Simulation summary

ReTa2 (space group P-3m1)
functional: r2SCAN, from the Fermi surface
mean plasma frequency: 6.52 eV

AlNaSe2 (space group I4/mcm)
functional: r2SCAN+rVV10
lowest optical vibration: 75 cm⁻¹
highest vibration at Γ, with the longitudinal shift: 413 cm⁻¹
total width of the hyperbolic ranges: 99 cm⁻¹

InAlSb2 (space group P-4m2), start: r²SCAN
functional: GW (G₀W₀@r2SCAN)
calculated band gap: 1.38 eV

YCu2Ag3 (space group P6/mmm)
functional: r2SCAN
density: 8.25 g/cm³
energy above competing phases: 141 meV/atom
cohesive energy: 3.48 eV/atom
states at Fermi level: 0.51 per eV per atom

Ta3Li4Na5S12 (space group I-42m)
functional: r2SCAN
static dielectric constant: 6.6

AlMgNaF6 (space group R3)
functional: r2SCAN
electronic permittivity: 1.86
lowest optical vibration: 13 cm⁻¹
highest vibration at Γ, with the longitudinal shift: 724 cm⁻¹

Tl2TiO3 (space group Cmcm)
functional: r2SCAN
volume: 20.1 Å³/atom

Bi3ThTe (space group P4/nmm)
functional: r2SCAN
width of the hyperbolic range of photon energy: 0.00 eV
chroma C*: 7
lightness L*: 82
redness a*: -1
yellowness b*: 7
least plasma energy over polarisations: 1.70 eV

ZnCaBaP2 (space group Cmc2_1)
functional: HSE06
calculated least direct gap: 1.36 eV

ZnCdSr4P4 (space group Pmm2)
functional: r2SCAN
volume: 26.2 Å³/atom

Ca2Pt2Be (space group Immm)
functional: r2SCAN
phonon-limited resistivity at 300 K along the best direction in r2SCAN: 6.68 μΩ cm

Hg4Cl3 (space group C2/m)
functional: r2SCAN+rVV10
volume: 26.5 Å³/atom